r2SCAN predicts that La2Be2O5 (lanthanum beryllate) (space group C2/c, no. 15) has an effective electron mass at 14° to the [101] direction of 1.4 m_0, an effective electron mass at 15° to the [10−1] direction of 2.5 m_0 and an electron m* (∥ b) of 4.8 m_0.
r2SCAN+rVV10 gives HoYSe2Br2 (space group Pmm2) a me* along a of 0.76 m_0, an electron effective mass along c of 1.1 m_0 and an electron m* (∥ b) of 1.4 m_0.
r2SCAN+U+rVV10 predicts that LiV2F10·2H2O (space group P1, no. 1) has an effective mass mn* for electrons 7° away from the a axis of 35 m_0.
r2SCAN gives YAc(BO3)2 (space group C2/c, no. 15) an effective electron mass at 2° to the [10−1] direction of 0.45 m_0, an electron m* (∥ b) of 0.51 m_0 and an effective electron mass at 16° to the [101] direction of 0.55 m_0.
r2SCAN gives Ca2Mg2PuN4 (space group C2/m, no. 12) an effective electron mass at 20° to the [101] direction of 0.36 m_0, an electron effective mass along [10−1] of 0.96 m_0 and an electron m* (∥ b) of 0.96 m_0.
r2SCAN gives SiC (silicon carbide) (space group P42/mnm, no. 136) a mn* parallel to the (001) plane of 0.34 m_0 and an electron effective mass along c of 0.45 m_0. Experiment gives SiC (6H, P63mc) an electron mass of 0.42 m_e (in the basal plane, 300 K, average perpendicular to c) and an electron mass of 2 m_e (along c, M-L direction).
r2SCAN+U predicts that Na3Ca2MoO6 (space group C2/m, no. 12) has a me* along a of 4.2 m_0, an electron m* (∥ b) of 22 m_0 and an effective electron mass along c* of 24 m_0.
r2SCAN+rVV10 predicts that C18H26CuN4O4 (space group P-1, no. 2) has an electron m* (∥ b) of 18 m_0.
r2SCAN+rVV10 predicts that Ca3PuBr8 (space group R-3m) has a mn* parallel to the (001) plane of 0.68 m_0 and an electron effective mass along c of 1.1 m_0.
r2SCAN+rVV10 predicts that C24H16O4 (space group C2, no. 5) has an electron m* (∥ b) of 4.5 m_0, an effective electron mass at 2° to the [10−1] direction of 5.5 m_0 and an electron mass in a direction 23° away from the perpendicular to the b–c plane of 9.3 m_0.
r2SCAN+rVV10 gives ScUBr6 (space group C2/m, no. 12) an effective electron mass at 2° to the [101] direction of 0.97 m_0, an electron m* (∥ b) of 2.9 m_0 and an effective electron mass at 2° to the [10−1] direction of 11 m_0.
r2SCAN gives NaHfO(PO4) (space group C2/c, no. 15) a me* at 7° from c of 0.89 m_0, an electron m* (∥ b) of 1.4 m_0 and an electron mass in a direction 7° away from the perpendicular to the b–c plane of 2.0 m_0.